Computed values

melt-quenched amorphous InGaZnO₄ (quench rate 3 K/ps), O atom (bonded to 1 Ga and 2 Zn; 3.88 Å from the defect) at an O vacancy holding one H (charge +1; as H on metal; the missing O was bonded to 1 Ga and 3 Zn; nearest metals Ga at 1.8 Å, Zn at 1.9 Å, Zn at 2.9 Å, Zn at 3.1 Å and Ga at 3.3 Å)
functional: DFT (r2SCAN)
remark: such values missed their lab check; a learned potential made the glass; includes a lasting rearrangement of the glass
NQCC C_Q for ¹⁷O: 3.10 MHz
EFG tensor asymmetry: 0.88

amorphous ternary oxide containing indium and gallium in a mole ratio of 1 to 1, O atom (bonded to 2 In and 1 Ga at 1.80 to 2.18 Å), pristine structure from quench run 2
functional: LAK on r2SCAN geometries
remark: such values missed their lab check; a learned potential made the glass; the sign means little, as η is near 1
NQCC C_Q for ¹⁷O: 5.31 MHz

amorphous mixed oxide of indium, gallium and zinc in the atomic proportions 4:1:1, O atom (bonded to 1 In and 2 Zn; 2.97 Å from the defect) at interstitial H (charge +1; as a hydroxyl; nearest metals In at 2.7 Å, Ga at 2.7 Å, In at 2.7 Å, In at 2.8 Å and In at 2.9 Å)
functional: LAK on r2SCAN geometries
remark: such values missed their lab check; a learned potential made the glass; the sign means little, as η is near 1
NQCC C_Q for ¹⁷O: -3.83 MHz

amorphous mixed oxide of indium, gallium and zinc in the atomic proportions 2:1:1, O atom (bonded to 1 In and 2 Ga; 3.76 Å from the defect) at an O vacancy holding two H (charge +2; as one H on metal and a hydroxyl; the missing O was bonded to 4 In; nearest metals In at 2.0 Å, In at 2.3 Å, In at 2.4 Å, In at 2.7 Å and In at 3.6 Å)
functional: DFT (r2SCAN)
remark: such values missed their lab check; a learned potential made the glass
NQCC C_Q for ¹⁷O: 3.94 MHz
EFG tensor asymmetry: 0.23